Simulation summary

Rh$_5$Mn$_4$C (P4$_2$/m, No. 84) | r2SCAN meta-GGA | largest local moment: 4.05 μ_B | spontaneous magnetization: 0.17 T | magnitude of the spin polarisation of the Fermi-level density of states: 3 % | FM stabilisation energy against the most favourable competing order: -14 meV per magnetic atom
Ba$_4$P$_2$Te (I$\bar{4}$2d, No. 122) | r²SCAN+rVV10 | density ρ: 4.95 g/cc | decomposition energy ΔE$_d$ (compound minus competing phases): -30 meV atom⁻¹ | cohesive energy per atom: 4.17 eV per atom
Cu2SiO3(SeO3) (P21/c) | r²SCAN+rVV10 | density ρ: 4.54 g/cc | decomposition energy ΔE$_d$ (compound minus competing phases): 42 meV atom⁻¹ | cohesive energy per atom: 4.74 eV per atom
InTiCo$_2$(10$\bar{1}$1) surface (P6$_3$/mmc, No. 194) | r2SCAN meta-GGA | work function Φ: 4.16 eV
Sn(OH)Br (P21/c) | r²SCAN+rVV10 | formation enthalpy: -1.04 eV per atom
RhCa$_2$Si (Pmc2$_1$, No. 26) | r2SCAN meta-GGA | formation enthalpy: -0.64 eV per atom
B3O3N (R32) | HSE06 hybrid DFT | calculated energy gap: 5.94 eV
Cu2PdGeO5 (P2/m) | r2SCAN meta-GGA | formation enthalpy: -1.06 eV per atom
Ta$_4$B$_3$ (Cm, No. 8) | r2SCAN meta-GGA | density ρ: 14.61 g/cc | decomposition energy ΔE$_d$ (compound minus competing phases): 61 meV atom⁻¹ | cohesive energy per atom: 7.92 eV per atom | N(E$_F$): 0.25 per eV per atom
AgMn$_3$ (Cmcm, No. 63), double counting: fixed, kelvin: 600 | PBEsol+DMFT at 600 K with a fixed double counting | magnetic-ion character at the poorer band edge in DMFT, set to 0 if gapless or if a wide band determines the gap: 0.00 % | mean long-time local moment on manganese in dynamical mean-field theory: 3.70 μ_B
AlCo$_8$Si$_4$ (R$\bar{3}$m, No. 166) | DFT (PBEsol) | density ρ: 7.43 g/cc | decomposition energy ΔE$_d$ (compound minus competing phases): 104 meV atom⁻¹ | N(E$_F$): 0.63 per eV per atom
GaBeSiP$_3$ (Cc, No. 9) | r²SCAN+rVV10 | calculated energy gap: 1.16 eV